Simulation summary

A (0001) film of Ta<sub>2</sub>Nb<sub>5</sub> (about 13 Å thick ({111} on the underlying cubic axes), with V for the outermost Ta) was studied in HISS (remark: doubtful: the result may owe much to the strain of another method's geometry), where its E<sub>vac</sub> − E<sub>F</sub> equals 4.12 eV.
Within HSE06 hybrid DFT, the (110) surface of Y5Bi4Te (I4/m) (13.9 Å film) is found to have an E<sub>vac</sub> − E<sub>F</sub> of 3.50 eV.
Within mBEEF, a (001) film of AuAgIn (about 9 Å thick, with Cu for the outermost Au) (remark: doubtful) is found to have an E<sub>vac</sub> − E<sub>F</sub> of 4.31 eV.
Within HSE06 hybrid DFT, the (0 1 0) Ag<sub>5</sub>Cu<sub>4</sub> surface (Fmm2) (17.6 Å film) is found to have an E<sub>vac</sub> − E<sub>F</sub> of 4.14 eV.
the (1 1 0) CrRh surface (P4/mmm) (7.4 Å film) was studied in v2-sregTM, where its E<sub>vac</sub> − E<sub>F</sub> equals 4.59 eV.
A (110) film of Ca<sub>2</sub>Pd<sub>2</sub>In<sub>3</sub> (about 8 Å thick (on the ordered crystal's own axes), with Ba for the outermost Ca) was studied in HSE06 hybrid DFT, where its E<sub>vac</sub> − E<sub>F</sub> equals 2.25 eV.
the (1 0 0) YCu<sub>2</sub>Zn surface (Pnma) (6.8 Å film) was studied in HSE06 hybrid DFT, where its E<sub>vac</sub> − E<sub>F</sub> equals 4.13 eV.
Within r2SCAN meta-GGA, the (1 0 0) LaRhNiP<sub>2</sub> surface (P4/nmm) (8.1 Å film) is found to have an E<sub>vac</sub> − E<sub>F</sub> of 3.92 eV.
A sheet of VP2S6 (R3) (1 layer) was studied in r2SCAN+D3(BJ), where its E<sub>vac</sub> − E<sub>F</sub> equals 6.17 eV.
A (10-10) film of Sc<sub>3</sub>Ru<sub>2</sub>Ir (about 8 Å thick ({211} on the underlying cubic axes), with Co for the outermost Ir) was studied in HSE06 hybrid DFT (remark: doubtful), where its E<sub>vac</sub> − E<sub>F</sub> equals 3.46 eV.
Within r2SCAN meta-GGA, the (1 0 0) Zr<sub>2</sub>PtSi<sub>2</sub> surface (P4/mbm) (12.7 Å film) is found to have an E<sub>vac</sub> − E<sub>F</sub> of 3.55 eV.
Within HSE06+D3(BJ), a sheet of Ta<sub>7</sub>Se<sub>12</sub> (C2/m) (2 layers) is found to have an E<sub>vac</sub> − E<sub>F</sub> of 5.61 eV.